DFT results

alpha-aluminum oxide (R-3c), As_O defect, charge -1, atom: Al with 5 O at 1.79 to 2.21 Å and 1 As at 2.13 Å, 2.1 Å from the defect / PBEsol ΔSCF on r2SCAN geometries (remark: such values missed their lab check, which had only other elements) / core-level Al 2p binding-energy shift (relative to the perfect crystal): -1.42 eV
diamond cubic silicon, Al_i defect, charge +1, atom: Al with 10 Si at 2.48 to 2.77 Å, part of the defect / HSE06 ΔSCF on r2SCAN geometries (remark: such values missed their lab check, which had only other elements; one k-point can split like atoms by about 0.3 eV) / core-level Al 2p binding-energy shift (relative to Al on Si's site at charge -1): 2.10 eV
ZrO2 on Al2O3 (both amorphous), Al atom (bonded to 4 O at 1.71 to 1.85 Å; 2.7 Å from the defect's centre; 4.4 Å into the amorphous Al2O3 from the interface) at an O vacancy (charge +2; 5.2 Å into the amorphous Al2O3 from the interface) in a stack / r2SCAN ΔSCF on HSE06 geometries (remark: atoms' shifts narrowly missed their lab check; one small model of the interface; includes a wider rearrangement of the stack; the frozen core made Al's shifts 12% off in test molecules) / core-level Al 2p binding-energy shift (relative to the mean line inside the amorphous Al2O3 without the defect): 1.22 eV
metal-insulator-metal stack (amorphous Al2O3, W(110) electrodes, O excess of 6.2 atoms/nm²), Al atom (bonded to 4 O at 1.75 to 1.78 Å; 3.0 Å into the amorphous Al2O3 from the electrode's outer plane) in a stack / LAK ΔSCF on r2SCAN geometries (remark: atoms' shifts narrowly missed their lab check; one small model of the interface; the stack has a lower, rebuilt form; the shift's zero is unsure by a few tenths of an eV; the frozen core made Al's shifts 12% off in test molecules) / core-level Al 2p binding-energy shift (relative to the mean line 3 to 5.5 Å from the metal in the amorphous Al2O3): -0.05 eV
Al2O3-covered GaN(0001), Al atom (bonded to 5 O at 1.82 to 1.93 Å; 2.3 Å from the defect's centre; 4.2 Å into the amorphous Al2O3 from the interface at the N face (000-1) of GaN) at interstitial H (charge +1; 3.5 Å into the amorphous Al2O3 from the interface at the N face (000-1) of GaN) in a stack / r2SCAN ΔSCF on HSE06 geometries (remark: atoms' shifts narrowly missed their lab check; one small model of the interface; the glass has partly ordered; includes a wider rearrangement of the stack; the frozen core made Al's shifts 12% off in test molecules) / core-level Al 2p binding-energy shift (relative to the same atom without the defect): 0.21 eV
beta-gallium(III) oxide, Al_Ga-O_i pair, charge -2, on the Ga site with 6 O at 1.94 to 2.08 Å, atom: Al with 6 O at 1.76 to 1.98 Å, part of the defect / PBEsol ΔSCF on r2SCAN geometries (remark: such values missed their lab check, which had only other elements) / core-level Al 2p binding-energy shift (relative to Al on Ga's site at charge 0): -1.05 eV
wurtzite aluminum nitride (P6_3mc), Ge_Al-H_i pair, charge 0, atom: Al with 1 H at 1.80 Å and 4 N at 1.90 to 1.95 Å, 1.8 Å from the defect / PBEsol ΔSCF on r2SCAN geometries (remark: such values missed their lab check, which had only other elements) / core-level Al 2p binding-energy shift (relative to the perfect crystal): -0.05 eV
HfO2 on Al2O3 (both amorphous), Al atom (bonded to 5 O at 1.82 to 1.97 Å; 1.6 Å from the defect's centre; 0.1 Å into the amorphous HfO2 from the interface) at an O vacancy (charge +1; spin moment 1 μB; 1.7 Å into the amorphous HfO2 from the interface) in a stack / HSE06 ΔSCF (remark: atoms' shifts narrowly missed their lab check; one small model of the interface; the mean of any spin-split line; includes a wider rearrangement of the stack; the carrier is trapped on other atoms nearby; the frozen core made Al's shifts 12% off in test molecules) / core-level Al 2p binding-energy shift (relative to the same atom without the defect): -0.09 eV